First-principles data

trigonal RhAl (space group #156), on the lattice of RhCo / DFT (PBEsol) / mean distance to the nearest neighbour 2.441 Å / mean distance from the Al site to its 12 nearest neighbours 2.575 Å
trigonal ordered Mg0.25Cd0.25Zn0.5O (space group #156), -2.25% biaxial strain in the (0001) plane, other dimensions held / DFT (PBEsol) / mean distance to the nearest neighbour 1.964 Å / shortest distance from Mg to its first shell of neighbours 1.944 Å / longest distance from Mg to its first shell of neighbours 1.958 Å
C15 MgCu2, -2.25% biaxial strain in the (111) plane, other dimensions held / DFT (PBEsol) / mean distance to the nearest neighbour 2.544 Å / shortest distance from Cu to its first shell of neighbours 2.399 Å / longest distance from Cu to its first shell of neighbours 2.436 Å
ScTaV2Re2 (space group Imm2), +2.25% shear strain between [001] and [010] / DFT (PBEsol) / mean distance to the nearest neighbour 2.683 Å / shortest distance from Sc to its first shell of neighbours 2.974 Å / longest distance from Sc to its first shell of neighbours 3.186 Å
tetragonal AsMnO3 (space group #107), on the lattice of SbMnO3 / rev-vdW-DF2 / mean distance to the nearest neighbour 1.899 Å / mean distance from the As site to its 4 nearest neighbours 2.122 Å
wurtzite MgO (space group P63mc), +3.38% shear strain between [1-100] and [11-20] / DFT (PBEsol) / mean distance to the nearest neighbour 1.972 Å / shortest distance from O to its first shell of neighbours 1.972 Å / longest distance from O to its first shell of neighbours 1.993 Å
orthorhombic V2F (space group #69), on the lattice of Ta2F / DFT (PBEsol) / mean distance to the nearest neighbour 2.060 Å / mean distance from the V site to its first shell of neighbours 2.060 Å
orthorhombic Rh5Ni3 (space group #35), on the lattice of Pt5Ni3 / DFT (PBE) / mean distance to the nearest neighbour 2.673 Å / mean distance from the Rh site to its 12 nearest neighbours 2.715 Å
trigonal Ag2Sn3 (space group #164), -3% uniaxial strain along [11-20], other dimensions held / DFT (PBE) / mean distance to the nearest neighbour 2.882 Å / shortest distance from Sn to its first shell of neighbours 2.868 Å / longest distance from Sn to its first shell of neighbours 3.659 Å
CuSbS2 (space group R3m), on the lattice of CuSbSe2 / DFT (PBE) / mean distance to the nearest neighbour 2.521 Å / mean distance from the S site to its first shell of neighbours 2.470 Å
hcp Ru, +1.12% shear strain between [0001] and [1-100] / DFT (PBEsol) / mean distance to the nearest neighbour 2.619 Å / shortest distance from Ru to its first shell of neighbours 2.619 Å / longest distance from Ru to its first shell of neighbours 2.690 Å
rhombohedral BiFe2AlO6 (space group #146), +2.4% shear strain between [1-100] and [0001] / DFT (PBE) / mean distance to the nearest neighbour 1.987 Å / shortest distance from Fe to its first shell of neighbours 1.942 Å / longest distance from Fe to its first shell of neighbours 2.256 Å